Calculated properties

DFT (r2SCAN) predicts that AlZn15S10Te6 in No. 1 has a theoretical widest gap near the Fermi level of 1.354 eV and a theoretical gap between filled and empty levels of 0.000 eV.
r2SCANh gives Mg6Cd15Sb2Te19 in Cm (close pair) (remark: doubtful) a theoretical widest gap near the Fermi level of 1.404 eV.
HSE12 predicts that the Ga_Al defect in YMnAlS4 in No. 74 (substitution level 1/4) (remark: not the ground state) has a theoretical widest gap near the Fermi level of 1.198 eV, a theoretical gap between filled and empty levels of 1.198 eV, a net spin moment of the cell of 20 μB and a largest spin moment on one atom of 4.615 μB.
DFT-PBEsol predicts that Sr substituting for La in LaScB2O6 in R-3 (1 in 4) (remark: doubtful: the moment doesn't fit the electron count, so bands are partly filled on this k-mesh) has a theoretical widest gap near the Fermi level of 4.588 eV and a theoretical gap between filled and empty levels of 0.000 eV.